First-principles data

Q: What does DD-r2SCAN + one-dimensional multiphonon theory with HSE06 coupling give for the complex formed by an Al dopant on a Zn site and a Zn monovacancy (AlZn–VZn) in IGZO (P2/m) (ordered-cation model, N↑ − N↓ equivalent to 1 μB at q = 0 and 0 μB at q = -1) (remark: one charge is never the lowest (negative U); the carrier changes its orbital on the way; such values missed their lab check badly, and real capture can be far faster)?
A: The σn(T = 300 K) for direct multiphonon capture of an electron at a defect of charge 0 is 1.1e-18 cm².

Q: What does r2SCAN + one-dimensional multiphonon theory with HSE06 coupling give for the complex formed by a Li dopant on a Ga site and an interstitial F atom (Li_Ga–F_i) in gallium nitride (total magnetic moment 1 μB for q = 0 and 0 μB for q = -1) (remark: the same atoms are lower as another defect; such values missed their lab check badly, and real capture can be far faster)?
A: The σn(T = 300 K) for direct multiphonon capture of an electron at a defect of charge 0 is 3.5e-21 cm².

Q: What does DD-r2SCAN + one-dimensional multiphonon theory with HSE06 coupling give for Hf on Ga's site next to a vacancy of Ga in beta-Ga2O3 (C2/m) (on the Ga site with 4 O neighbours at a mean 1.84 Å and the Ga site with 4 O neighbours at a mean 1.84 Å, net spin 2 μB at charge +2 and 1 μB at charge +1) (remark: one charge is never the lowest (negative U); the pair isn't bound at some charges; the carrier changes its orbital on the way; one vibration describes it poorly; from an extrapolated curve; other routes probably dominate; such values missed their lab check badly, and real capture can be far faster)?
A: The σn(T = 300 K) for direct multiphonon capture of an electron at a defect of charge +2 is 5.2e-18 cm².

Q: What does r2SCAN + one-dimensional multiphonon theory with HSE06 coupling give for the complex formed by an Al dopant on a Si site and an interstitial F atom (Al_Si–F_i) in low quartz (silica) (total magnetic moment 1 μB for q = +1 and 0 μB for q = 0) (remark: the same atoms are lower as another defect; one charge would lose its carrier to a band; depends on the cell's size; such values missed their lab check badly, and real capture can be far faster)?
A: The direct NMP hole capture cross section, 300 K, charge state 0 is 4.9e-19 cm².

Q: What does HSE06 + one-dimensional multiphonon theory give for Co on Ti's site in rutile TiO2 (P42/mnm) (net spin 2 μB at charge +1 and 1 μB at charge 0) (remark: one charge is never the lowest (negative U); the same atoms are lower as another defect; a real capture probably passes through an excited state; depends on the cell's size; the host also self-traps holes; from an extrapolated curve; such values missed their lab check badly, and real capture can be far faster)?
A: The direct NMP hole capture cross section, 300 K, charge state 0 is 1.6e-15 cm², the direct NMP hole capture cross section, 150 K, charge state 0 is 2.3e-16 cm², the direct NMP hole capture cross section, 450 K, charge state 0 is 3.6e-15 cm², the Cp (300 K, direct multiphonon capture, defect charge q = 0 before capture) is 1.2e-08 cm³/s and the Ea of the hole-capture cross-section σp(T) around 300 K (initial charge state q = 0) is 0.06 eV.

Q: What does r2SCAN + one-dimensional multiphonon theory with HSE06 coupling give for N on O's site next to a vacancy of O in bixbyite In2O3 (Ia-3) (net spin 1 μB at charge +2 and 0 μB at charge +1, in a metastable form at charge +2) (remark: one charge is never the lowest (negative U); the host also self-traps holes; the repulsion is overstated; such values missed their lab check badly, and real capture can be far faster)?
A: The direct NMP hole capture cross section, 300 K, charge state +1 is 7.9e-21 cm².

Task: estimate the DD-r2SCAN + one-dimensional multiphonon theory with HSE06 coupling result for N on O's site in HfSiO4 (I41/amd) (net spin 2 μB at charge +3 and 1 μB at charge +2, in a metastable form at charge +2) (remark: one charge is never the lowest (negative U); the same atoms are lower as another defect; the spin is unsure; the repulsion is overstated; such values missed their lab check badly, and real capture can be far faster).
Answer: direct NMP hole capture cross section, 300 K, charge state +2 4.8e-22 cm²

Q: What does HISS + one-dimensional multiphonon theory with HSE06 coupling give for the complex formed by a Si dopant on a Hf site and a W dopant on a Hf site (SiHf–WHf) in monoclinic hafnium oxide (P21/c) (net magnetization 2 μB (q = -2), 1 μB (q = -3), metastable geometry for q = -2) (remark: the pair isn't bound at some charges; such values missed their lab check badly, and real capture can be far faster)?
A: The σn(T = 300 K) for direct multiphonon capture of an electron at a defect of charge -2 is 1.6e-18 cm².

Q: What does r2SCAN + one-dimensional multiphonon theory with HSE06 coupling give for a Pt dopant on a Zr site (PtZr) in monoclinic zirconia (P21/c) (total magnetic moment 0 μB for q = 0 and 1 μB for q = -1) (remark: one charge is never the lowest (negative U); the host also self-traps holes; other routes probably dominate; depends on where the coupling is taken; such values missed their lab check badly, and real capture can be far faster)?
A: The direct NMP hole capture cross section, 300 K, charge state -1 is 6.6e-19 cm².

Task: estimate the DD-r2SCAN + one-dimensional multiphonon theory with HSE06 coupling result for the complex formed by the vacancy and the vacancy (VC–VC) in carbon (Fd-3m) (total magnetic moment 0 μB for q = +2 and 1 μB for q = +1) (remark: such values missed their lab check badly, and real capture can be far faster).
Answer: direct NMP hole capture cross section, 300 K, charge state +1 3.6e-20 cm²

Task: estimate the HISS + one-dimensional multiphonon theory with HSE06 coupling result for the complex formed by a substitutional Bi atom and an interstitial N atom (Bi_Si–N_i) in silicon (total magnetic moment 1 μB for q = +1 and 0 μB for q = 0) (remark: from an extrapolated curve; other routes probably dominate; such values missed their lab check badly, and real capture can be far faster).
Answer: σn(T = 300 K) for direct multiphonon capture of an electron at a defect of charge +1 2.4e-14 cm²

Task: estimate the DD-r2SCAN + one-dimensional multiphonon theory with HSE06 coupling result for the complex formed by a Ca dopant on an Al site and an Al monovacancy (CaAl–VAl) in aluminum nitride (net magnetization 1 μB (q = -1), 2 μB (q = -2), metastable geometry for q = -2) (remark: the pair isn't bound at some charges; such values missed their lab check badly, and real capture can be far faster).
Answer: σn(T = 300 K) for direct multiphonon capture of an electron at a defect of charge -1 2.9e-17 cm²

Task: estimate the HSE06 + one-dimensional multiphonon theory result for a Ni dopant on an Y site (NiY) in cubic yttrium oxide (Ia-3) (on Y bonded to 6 O at 2.28 Å on average, magnetization 1 μB per cell at charge 0 and 2 μB per cell at charge -1) (remark: the host also self-traps holes; from an extrapolated curve; near or past the s-wave limit, so it only shows fast capture; such values missed their lab check badly, and real capture can be far faster).
Answer: direct NMP hole capture cross section, 300 K, charge state -1 2e-14 cm², direct NMP hole capture cross section, 150 K, charge state -1 3.9e-14 cm², direct NMP hole capture cross section, 450 K, charge state -1 1.3e-14 cm², Cp (300 K, direct multiphonon capture, defect charge q = -1 before capture) 1.3e-07 cm³/s and Ea of the hole-capture cross-section σp(T) around 300 K (initial charge state q = -1) -0.03 eV

Task: estimate the HSE06 + one-dimensional multiphonon theory result for a Cu dopant on an Al site (CuAl) in rhombohedral lanthanum aluminate (total magnetic moment 2 μB for q = 0 and 1 μB for q = -1) (remark: other routes probably dominate; such values missed their lab check badly, and real capture can be far faster).
Answer: direct NMP hole capture cross section, 300 K, charge state -1 2.6e-17 cm², direct NMP hole capture cross section, 150 K, charge state -1 2e-17 cm², direct NMP hole capture cross section, 450 K, charge state -1 4.6e-17 cm², Cp (300 K, direct multiphonon capture, defect charge q = -1 before capture) 1.9e-10 cm³/s and Ea of the hole-capture cross-section σp(T) around 300 K (initial charge state q = -1) 0.03 eV

Task: estimate the HISS + one-dimensional multiphonon theory with HSE06 coupling result for O on N's site in Si2N2O (Cmc21) (net spin 0 μB at charge +1 and 1 μB at charge 0) (remark: one charge is never the lowest (negative U); one vibration describes it poorly; such values missed their lab check badly, and real capture can be far faster).
Answer: direct NMP hole capture cross section, 300 K, charge state 0 9.1e-24 cm²

Q: What does HISS + one-dimensional multiphonon theory with HSE06 coupling give for C on O's site next to a vacancy of O in α-Al2O3 (R-3c) (net spin 1 μB at charge -1 and 0 μB at charge -2, in a metastable form at charge -1) (remark: such values missed their lab check badly, and real capture can be far faster)?
A: The σn(T = 300 K) for direct multiphonon capture of an electron at a defect of charge -1 is 3.3e-23 cm².

Task: estimate the HSE06 + one-dimensional multiphonon theory result for the complex formed by a Be dopant on a Ga site and a Ga monovacancy (BeGa–VGa) in gallium arsenide (net magnetization 3 μB (q = -1), 2 μB (q = -2), metastable geometry for q = -1) (remark: the spin is unsure; the pair isn't bound at some charges; from an extrapolated curve; near or past the s-wave limit, so it only shows fast capture; such values missed their lab check badly, and real capture can be far faster).
Answer: direct NMP hole capture cross section, 300 K, charge state -2 3.8e-14 cm², direct NMP hole capture cross section, 450 K, charge state -2 6.7e-14 cm², Cp (300 K, direct multiphonon capture, defect charge q = -2 before capture) 5.9e-07 cm³/s and Ea of the hole-capture cross-section σp(T) around 300 K (initial charge state q = -2) 0.04 eV

Q: What does HISS + one-dimensional multiphonon theory with HSE06 coupling give for B on the N site (BN) in hexagonal boron nitride (total magnetic moment 1 μB for q = +1 and 0 μB for q = 0) (remark: one vibration describes it poorly; depends on where the coupling is taken; such values missed their lab check badly, and real capture can be far faster)?
A: The direct NMP hole capture cross section, 300 K, charge state 0 is 7.5e-15 cm².

Task: estimate the HSE06 + one-dimensional multiphonon theory result for Ge on P's site in zinc-blende GaP (F-43m) (net spin 1 μB at charge 0 and 0 μB at charge -1) (remark: from an extrapolated curve; near or past the s-wave limit, so it only shows fast capture; such values missed their lab check badly, and real capture can be far faster).
Answer: direct NMP hole capture cross section, 300 K, charge state -1 4.8e-13 cm², direct NMP hole capture cross section, 150 K, charge state -1 7e-13 cm², direct NMP hole capture cross section, 450 K, charge state -1 3.8e-13 cm², Cp (300 K, direct multiphonon capture, defect charge q = -1 before capture) 6.9e-06 cm³/s and Ea of the hole-capture cross-section σp(T) around 300 K (initial charge state q = -1) -0.01 eV

Task: estimate the HSE06 + one-dimensional multiphonon theory result for an interstitial H atom (H_i) in fluorite calcium fluoride (total magnetic moment 0 μB for q = +1 and 1 μB for q = 0) (remark: one charge is never the lowest (negative U); one vibration describes it poorly; from an extrapolated curve; other routes probably dominate; such values missed their lab check badly, and real capture can be far faster).
Answer: σn(T = 300 K) for direct multiphonon capture of an electron at a defect of charge +1 5.4e-22 cm², σn(T = 150 K) for direct multiphonon capture of an electron at a defect of charge +1 1.3e-23 cm², σn(T = 450 K) for direct multiphonon capture of an electron at a defect of charge +1 2.5e-20 cm², electron capture coefficient Cn at 300 K by direct multiphonon capture, initial charge state +1 8.6e-15 cm³/s and activation energy of the electron capture cross-section near 300 K, charge state +1 0.23 eV

Task: estimate the DD-r2SCAN + one-dimensional multiphonon theory with HSE06 coupling result for a Ge dopant on a Hf site (GeHf) in ordered Hf0.5Zr0.5O2 (Pc) (total magnetic moment 1 μB for q = -1 and 0 μB for q = -2) (remark: one charge is never the lowest (negative U); such values missed their lab check badly, and real capture can be far faster).
Answer: σn(T = 300 K) for direct multiphonon capture of an electron at a defect of charge -1 1.8e-19 cm²

Q: What does DD-r2SCAN + one-dimensional multiphonon theory with HSE06 coupling give for a Zn monovacancy (VZn) in cubic zinc sulfide (total magnetic moment 1 μB for q = +1 and 0 μB for q = 0) (remark: from an extrapolated curve; near or past the s-wave limit, so it only shows fast capture; such values missed their lab check badly, and real capture can be far faster)?
A: The direct NMP hole capture cross section, 300 K, charge state 0 is 1.3e-13 cm².

Task: estimate the DD-r2SCAN + one-dimensional multiphonon theory with HSE06 coupling result for a Si dopant on a Sn site (SiSn) in cassiterite (tin dioxide) (total magnetic moment 1 μB for q = +1 and 0 μB for q = 0) (remark: the carrier changes its orbital on the way; from an extrapolated curve; near or past the s-wave limit, so it only shows fast capture; such values missed their lab check badly, and real capture can be far faster).
Answer: direct NMP hole capture cross section, 300 K, charge state 0 1.2e-13 cm²

Task: estimate the DD-r2SCAN + one-dimensional multiphonon theory with HSE06 coupling result for a S dopant on an O site (SO) in quartz-type germanium dioxide (net magnetization 0 μB (q = +2), 1 μB (q = +1), metastable geometry for q = +1) (remark: it has rearranged away from the named sites; the same atoms are lower as another defect; from an extrapolated curve; other routes probably dominate; such values missed their lab check badly, and real capture can be far faster).
Answer: σn(T = 300 K) for direct multiphonon capture of an electron at a defect of charge +2 1.1e-19 cm²